Computed values

- reaction Rh(acac)(cod)* → Rh(cod)* + acac* on Rh(111) precovered with 15.9 Zn per nm², 1.57 nm² cell, acac: acetylacetonate, cod: 1,5-cyclooctadiene: harmonic transition-state theory on RPBE//rev-vdW-DF2 (remark: may be too fast, as any rise to the separated fragments isn't counted; the reactant is unbound in this method, so this means little) log10 of the forward rate constant in s⁻¹ (200 °C) 2.2, log10 of the forward rate constant in s⁻¹ (300 °C) 4.2, log10 of the forward rate constant in s⁻¹ (400 °C) 5.6
- reaction Al(EtCp)(CH3)* → Al(EtCp)* + CH3* on Al-terminated NiAl(100): harmonic transition-state theory on RPBE//rev-vdW-DF2 (remark: an adsorbate's ring lies on the surface, and has nearly left its metal) log10 of the forward rate constant in s⁻¹ (200 °C) 3.4, log10 of the forward rate constant in s⁻¹ (300 °C) 5.0, log10 of the forward rate constant in s⁻¹ (400 °C) 6.1, log10 of the backward rate constant in s⁻¹ (300 °C, per site at unit coverages) 2.9
- the reaction Ir(cyclo[CH2CHCHCHCHCH])(EtCp)* → Ir(EtCp)* + cyclo[CH2CHCHCHCHCH]* on Ir(111): harmonic transition-state theory on RPBE//rev-vdW-DF2 (remark: an adsorbate's ring lies on the surface, and has nearly left its metal) log10 of the forward rate constant in s⁻¹ (200 °C) 7.1, log10 of the forward rate constant in s⁻¹ (300 °C) 8.1, log10 of the forward rate constant in s⁻¹ (400 °C) 8.8
- forward step dmap* + CH<sub>3</sub>CH<sub>2</sub>OH* → Hdmap* + CH<sub>3</sub>CH<sub>2</sub>O* on nickel(111), Hdmap: 1-dimethylamino-2-propanol, dmap: 1-dimethylamino-2-propoxide: harmonic transition-state theory on rev-vdW-DF2 (remark: this method missed its lab check on barriers; the saddle has no imaginary mode on a rigid slab) log10 of the forward rate constant in s⁻¹ (200 °C, per site at unit coverages) 7.9, log10 of the forward rate constant in s⁻¹ (300 °C, per site at unit coverages) 8.6, log10 of the forward rate constant in s⁻¹ (400 °C, per site at unit coverages) 9.0, log10 of the backward rate constant in s⁻¹ (300 °C, per site at unit coverages) 10.0
- decomposition of SiFI3* into SiFI2* and I* over Si/Ti-terminated TiSi2(131) in the C54 phase (lattice constants ordered a < b < c): harmonic transition-state theory on optB88-vdW//rev-vdW-DF2 (remark: the same calculation in rev-vdW-DF2 missed its lab check on barriers; an adsorbate has partly split; close to its periodic image, so may depend on the cell's size; it probably has a faster way to split; no saddle, as the path falls straight to the products) log10 of the forward rate constant in s⁻¹ (200 °C) 13.0, log10 of the forward rate constant in s⁻¹ (300 °C) 13.1, log10 of the forward rate constant in s⁻¹ (400 °C) 13.1
- decomposition of chemisorbed or physisorbed SiHI<sub>3</sub> to surface-bound SiHI<sub>2</sub> and I on Co/Si-terminated CoSi<sub>2</sub>(110): harmonic transition-state theory on r²SCAN+rVV10//rev-vdW-DF2 (remark: the same calculation in rev-vdW-DF2 missed its lab check on barriers; an earlier saddle may be higher; it probably has a faster way to split; no saddle, and the path may rise further) log10 of the forward rate constant in s⁻¹ (200 °C) 10.5, log10 of the forward rate constant in s⁻¹ (300 °C) 10.9, log10 of the forward rate constant in s⁻¹ (400 °C) 11.1, log10 of the backward rate constant in s⁻¹ (300 °C, per site at unit coverages) -3.2, log10 of the reaction probability per collision from the gas (300 °C) 0.0
- reaction Mo(PhEt)2* → Mo(PhEt)* + PhEt* on Mo(321), PhEt: ethylbenzene: harmonic transition-state theory on RPBE//rev-vdW-DF2 (remark: an adsorbate's ring lies on the surface, and has nearly left its metal; the barrier may be too low, as DFT didn't follow the whole path) log10 of the forward rate constant in s⁻¹ (200 °C) 9.9, log10 of the forward rate constant in s⁻¹ (300 °C) 10.5, log10 of the forward rate constant in s⁻¹ (400 °C) 10.9, log10 of the backward rate constant in s⁻¹ (300 °C, per site at unit coverages) 10.0
- reaction NH* + O* → OH* + N* on Al-terminated D023-ZrAl3(110): harmonic transition-state theory on RPBE//rev-vdW-DF2 log10 of the forward rate constant in s⁻¹ (200 °C, per site at unit coverages) -0.5, log10 of the forward rate constant in s⁻¹ (300 °C, per site at unit coverages) 1.8, log10 of the forward rate constant in s⁻¹ (400 °C, per site at unit coverages) 3.5, log10 of the backward rate constant in s⁻¹ (300 °C, per site at unit coverages) 6.2
- reaction of 1,3-cyclohexadiene (chd*) to cyclo[CH<sub>2</sub>CHCHCHCHCH]* + H* on CH<sub>2</sub>CHCHCH<sub>2</sub>-covered Ru(0001) with 2.0 CH<sub>2</sub>CHCHCH<sub>2</sub> per nm², 1.02 nm² cell, chd: 1,3-cyclohexadiene: harmonic transition-state theory on rev-vdW-DF2 (remark: this method missed its lab check on clean surfaces' barriers; the barrier may be too high, as the path starts above the reactants' lowest state; may be too fast, as any rise to the separated fragments isn't counted) log10 of the forward rate constant in s⁻¹ (200 °C) 10.2, log10 of the forward rate constant in s⁻¹ (300 °C) 10.7, log10 of the forward rate constant in s⁻¹ (400 °C) 11.1
- COH(ads) → CO(ads) + H(ads) on clean Si-terminated ZrSi<sub>2</sub>(021), axes c < a < b: harmonic transition-state theory on r²SCAN+rVV10//rev-vdW-DF2 (remark: the same calculation in rev-vdW-DF2 missed its lab check on barriers) log10 of the forward rate constant in s⁻¹ (200 °C) 7.2, log10 of the forward rate constant in s⁻¹ (300 °C) 8.1, log10 of the forward rate constant in s⁻¹ (400 °C) 8.7, log10 of the backward rate constant in s⁻¹ (300 °C, per site at unit coverages) -0.2
- the reaction Ti(CH3)Cp2* → Ti(CH3)(Cp)* + (Cp)* on N/Ti-terminated TiN(100): harmonic transition-state theory on RPBE//rev-vdW-DF2 log10 of the forward rate constant in s⁻¹ (200 °C) 12.9, log10 of the forward rate constant in s⁻¹ (300 °C) 12.9, log10 of the forward rate constant in s⁻¹ (400 °C) 13.0, log10 of the backward rate constant in s⁻¹ (300 °C, per site at unit coverages) 8.6
- the reaction SiH3Cl* → SiH2Cl* + H* on Ni/Si-terminated NiSi(111) precovered with 1.9 Me-amd per nm², 1.54 nm² cell, Me-amd: N,N'-dimethylacetamidinate: harmonic transition-state theory on rev-vdW-DF2 (remark: this method missed its lab check on clean surfaces' barriers; an adsorbed state may be short-lived; the layer rearranges into a higher form than its reference, and a lower one may exist; the search may have missed a lower arrangement of the layer; the barrier may be too low, as DFT didn't follow the whole path; getting through the layer probably has a higher barrier) log10 of the forward rate constant in s⁻¹ (200 °C) 10.8, log10 of the forward rate constant in s⁻¹ (300 °C) 10.9, log10 of the forward rate constant in s⁻¹ (400 °C) 11.0
- Al(C5H5)Cl2* → AlCl2* + C5H5* over Al/Ru-terminated RuAl(110): harmonic transition-state theory on RPBE//rev-vdW-DF2 (remark: an adsorbate's ring lies on the surface, and has nearly left its metal) log10 of the forward rate constant in s⁻¹ (200 °C) 10.1, log10 of the forward rate constant in s⁻¹ (300 °C) 10.8, log10 of the forward rate constant in s⁻¹ (400 °C) 11.2
- Ta(CH<sub>3</sub>)<sub>2</sub>(NH<sub>2</sub>)Cl<sub>2</sub>(a) + H(a) → Ta(CH<sub>3</sub>)(NH<sub>2</sub>)Cl<sub>2</sub>(a) + CH<sub>4</sub>(a) on an ε-TaN(10-11) slab terminated by N atoms: harmonic transition-state theory on r²SCAN+rVV10//rev-vdW-DF2 (remark: the same calculation in rev-vdW-DF2 missed its lab check on barriers; a bond is so stretched that an adsorbate may be little more than its pieces; the barrier may be far too high, as the path may not begin at the reactant's lowest pose) log10 of the forward rate constant in s⁻¹ (200 °C, per site at unit coverages) -5.1, log10 of the forward rate constant in s⁻¹ (300 °C, per site at unit coverages) -1.8, log10 of the forward rate constant in s⁻¹ (400 °C, per site at unit coverages) 0.5
- the reaction Hf(CpH)(NH2)Cl2* → Hf(CpH)(NH2)Cl* + Cl* on Hf/N-terminated HfN(100): harmonic transition-state theory on rev-vdW-DF2 (remark: this method missed its lab check on barriers) log10 of the forward rate constant in s⁻¹ (200 °C) 9.9, log10 of the forward rate constant in s⁻¹ (300 °C) 10.4, log10 of the forward rate constant in s⁻¹ (400 °C) 10.8, log10 of the backward rate constant in s⁻¹ (300 °C, per site at unit coverages) 9.4
- the reaction SiH2SiH2SiH2* → SiH2SiH2* + SiH2* on Si-terminated Mo5Si3(110): harmonic transition-state theory on rev-vdW-DF2 (remark: this method missed its lab check on barriers; the saddle has no imaginary mode on a rigid slab) log10 of the forward rate constant in s⁻¹ (200 °C) 3.9, log10 of the forward rate constant in s⁻¹ (300 °C) 5.5, log10 of the forward rate constant in s⁻¹ (400 °C) 6.5, log10 of the backward rate constant in s⁻¹ (300 °C, per site at unit coverages) 6.8
- reaction iPr-amd* → CH3CH(CH3)NC(CH3)NC(CH3)CH3* + H* on Al-terminated Ni2Al3(10-11), iPr-amd: N,N'-diisopropylacetamidinate: harmonic transition-state theory on r²SCAN+rVV10//rev-vdW-DF2 (remark: the same calculation in rev-vdW-DF2 missed its lab check on barriers) log10 of the forward rate constant in s⁻¹ (200 °C) 2.1, log10 of the forward rate constant in s⁻¹ (300 °C) 3.8, log10 of the forward rate constant in s⁻¹ (400 °C) 4.9, log10 of the backward rate constant in s⁻¹ (300 °C, per site at unit coverages) 1.8
- reaction Hf(cyclo[C(CH2)CHCHCHCH])(MeCp)* → Hf(MeCp)* + cyclo[C(CH2)CHCHCHCH]* on Si-terminated HfSi(210) (axes b < c < a): harmonic transition-state theory on optB88-vdW//rev-vdW-DF2 (remark: the same calculation in rev-vdW-DF2 missed its lab check on barriers; an adsorbate's ring lies on the surface, and has nearly left its metal) log10 of the forward rate constant in s⁻¹ (200 °C) 5.0, log10 of the forward rate constant in s⁻¹ (300 °C) 6.5, log10 of the forward rate constant in s⁻¹ (400 °C) 7.6
- cleavage of CH<sub>3</sub>CH<sub>2</sub>C* into CH<sub>3</sub>CHC* and H* on Al/Cu-terminated η2-CuAl(001) (setting with b shortest and a longest): harmonic transition-state theory on r²SCAN+rVV10//rev-vdW-DF2 (remark: the same calculation in rev-vdW-DF2 missed its lab check on barriers) log10 of the forward rate constant in s⁻¹ (200 °C) 2.0, log10 of the forward rate constant in s⁻¹ (300 °C) 3.9, log10 of the forward rate constant in s⁻¹ (400 °C) 5.2, log10 of the backward rate constant in s⁻¹ (300 °C, per site at unit coverages) 8.0
- surface step AlH<sub>3</sub>Cl* + Cu* → AlH<sub>2</sub>Cl* + CuH* on the Al/Cu-terminated (101) surface of θ-CuAl<sub>2</sub>: harmonic transition-state theory on RPBE//rev-vdW-DF2 (remark: the saddle is only one stage's, and another may be higher; DFT didn't follow the whole path) log10 of the forward rate constant in s⁻¹ (200 °C, per site at unit coverages) 11.1, log10 of the forward rate constant in s⁻¹ (300 °C, per site at unit coverages) 11.4, log10 of the forward rate constant in s⁻¹ (400 °C, per site at unit coverages) 11.6, log10 of the backward rate constant in s⁻¹ (300 °C, per site at unit coverages) 8.5
- surface reaction SiBr<sub>2</sub>(a) → SiBr(a) + Br(a) on the Si termination of NbSi<sub>2</sub>(10-12) in the presence of 15.6 preadsorbed Si atoms per nm², slab area 1.53 × 10⁻¹⁴ cm² per cell: harmonic transition-state theory on optB88-vdW//rev-vdW-DF2 (remark: the same calculation in rev-vdW-DF2 missed its lab check on clean surfaces' barriers; the surface itself rearranges; an adsorbed state may be short-lived; the layer has a lower arrangement that the search missed; the layer is metastable) log10 of the forward rate constant in s⁻¹ (200 °C) 12.3, log10 of the forward rate constant in s⁻¹ (300 °C) 12.4, log10 of the forward rate constant in s⁻¹ (400 °C) 12.4